| compound | symmetry | method | remark | net magnetic moment μ [μ_B/atom] |
|---|---|---|---|---|
| SrCaInN | Pmmn | r²SCAN+rVV10 | - | 0.00 |
| Pb$_{2}$OF$_{2}$ | No. 115 | r²SCAN | - | 0.00 |
| cesium lead antimonide CsPbSb | No. 44 | r²SCAN+rVV10 | - | 0.00 |
| hafnium tin sulfide HfSnS$_{3}$ | No. 62 | r²SCAN | - | 0.00 |
| Li3NbSe4 | Pmn21 | r²SCAN+rVV10 | - | 0.00 |
| Ac$_{2}$Hg$_{2}$TlGa$_{5}$ intermetallic | No. 115 | GGA-PBEsol | - | 0.00 |
| titanium niobium selenide TiNbSe$_{4}$ | No. 10 | r²SCAN | - | 0.00 |
| TiMg$_{2}$SiO$_{6}$ | No. 146 | r²SCAN | - | 0.00 |
| Li2CaTe2 | P-3m1 | r²SCAN | - | 0.00 |
| Ir$_{2}$BeGa intermetallic | No. 225 | GGA-PBE | - | 0.00 |
| PrB$_{2}$C$_{2}$ | No. 127 | r²SCAN | 4f moments left out | 0.00 |
| PdPS | Pbcn | r²SCAN+rVV10 | - | 0.00 |
| Li$_{2}$RuIn intermetallic | No. 216 | r²SCAN | - | 0.00 |
| Na$_{3}$PO$_{4}$ | No. 11 | r²SCAN | - | 0.00 |
| potassium niobium molybdenum oxide KNbMoO$_{6}$ | No. 8 | r²SCAN | - | 0.00 |
| UB$_{2}$O$_{6}$ | No. 5 | r²SCAN+rVV10 | - | 0.00 |